Computed values

Formula & Symmetry & Functional & Average interband contribution to Im(ε) in the 800–2500 nm range \\
\hline
Ag6AuZn2 & C2/m & r2SCAN & 30 \\